DFT results

[r²SCAN] Pd3 Pt1 W2 (Pmm2): smallest palladium–palladium separation d_min = 2.69 angstrom, NN Pd–Pt separation = 2.72 angstrom, NN W–Pd separation = 2.73 angstrom, NN W–Pt separation = 2.75 angstrom
[r2SCAN+U] Br2 F1 In1 V1 (P4/mmm): NN V–F separation = 2.03 angstrom, NN V–Br separation = 2.71 angstrom, NN In–Br separation = 3.38 angstrom
[r²SCAN] As3 P2 Sc6 Te1 (C2/m): NN Sc–As separation = 2.64 angstrom, NN Sc–P separation = 2.66 angstrom, NN Sc–Te separation = 2.87 angstrom
[r²SCAN] Co1 Ge3 Y2 (Pmm2): NN Co–Ge separation = 2.28 angstrom, smallest germanium–germanium separation d_min = 2.48 angstrom, NN Y–Co separation = 2.95 angstrom, NN Y–Ge separation = 2.98 angstrom
[r2SCAN+rVV10] Ca2 Hf1 Se4 (Pbam): NN Hf–Se separation = 2.64 angstrom, NN Ca–Se separation = 2.89 angstrom
[r²SCAN] Ca2 In1 Pt4 Zn3 (P4̄m2): NN Pt–Zn separation = 2.46 angstrom, NN Pt–In separation = 2.65 angstrom, NN Ca–Zn separation = 3.17 angstrom
[r²SCAN] NiPt (P1): NN Ni–Pt separation = 2.54 angstrom, smallest nickel–nickel separation d_min = 2.55 angstrom
[r²SCAN] As2 Ga1 Ni8 (Immm): NN Ni–As separation = 2.36 angstrom, NN Ni–Ga separation = 2.44 angstrom
[r²SCAN] F8 Pb2 Ru1 (C2/m): NN Ru–F separation = 1.86 angstrom, NN Pb–F separation = 2.35 angstrom
[r2SCAN+rVV10] ordered Cs₀.₅Rb₂.₅O (Amm2): NN Rb–O separation = 2.71 angstrom, NN Cs–O separation = 2.78 angstrom
[r²SCAN] Mo1 Nb1 Ti2 (F4̄3m): NN Ti–Mo separation = 2.80 angstrom, NN Ti–Nb separation = 2.80 angstrom, smallest titanium–titanium separation d_min = 2.80 angstrom
[r²SCAN] Ca1 In9 Rh2 (P6/mmm): NN Rh–In separation = 2.57 angstrom, NN Ca–In separation = 3.76 angstrom
[r²SCAN] Ca2Pd4Ga3Sn (P-4m2): NN Pd–Ga separation = 2.46 angstrom, NN Pd–Sn separation = 2.64 angstrom, NN Ca–Pd separation = 3.28 angstrom
[r2SCAN+rVV10] RbTaSBr4 (C2): NN Ta–S separation = 2.16 angstrom, NN Ta–Br separation = 2.52 angstrom, NN Rb–Br separation = 3.56 angstrom
[r2SCAN+rVV10] Cd1 Ga2 Se3 Te1 (P1): NN Ga–Se separation = 2.42 angstrom, NN Ga–Te separation = 2.61 angstrom, NN Cd–Se separation = 2.65 angstrom
[r2SCAN+rVV10] Sb2 Sn3 Te1 (Fddd): NN Sn–Sb separation = 3.03 angstrom, NN Sn–Te separation = 3.14 angstrom
[r²SCAN] Ag1 Ca1 S4 Sn2 (P2/m): NN Sn–S separation = 2.78 angstrom, NN Ca–S separation = 2.79 angstrom, NN Ag–S separation = 2.83 angstrom
[r²SCAN] Fe1 La1 Rh1 Si2 (I4̄m2): NN Fe–Si separation = 2.38 angstrom, NN Rh–Si separation = 2.38 angstrom, NN La–Si separation = 3.21 angstrom
[r²SCAN] Ag1 Au4 Cu5 (Pmmm): NN Cu–Au separation = 2.68 angstrom, NN Cu–Ag separation = 2.69 angstrom
[r2SCAN+rVV10] Np1 Pm2 Rb2 S6 (C2/m): NN Np–S separation = 2.70 angstrom, NN Pm–S separation = 2.82 angstrom, NN Rb–S separation = 3.34 angstrom
[r2SCAN+rVV10] Ba1 Ca1 O1 Sb2 Sr2 (I4mm): NN Ca–O separation = 2.32 angstrom, NN Sr–O separation = 2.51 angstrom, NN Ba–Sb separation = 3.29 angstrom, NN Sr–Sb separation = 3.37 angstrom
[r²SCAN] Ir1 Ru1 Ta1 Zn1 (F4̄3m): NN Ru–Zn separation = 2.67 angstrom, NN Ta–Ir separation = 2.67 angstrom, NN Ta–Ru separation = 2.67 angstrom
[r2SCAN+rVV10] Bi1 La3 Pt1 (Cmcm): NN La–Pt separation = 2.84 angstrom, NN La–Bi separation = 3.43 angstrom
[r²SCAN] In1 O6 Pd3 (Cmmm): NN Pd–O separation = 1.96 angstrom, NN In–O separation = 2.23 angstrom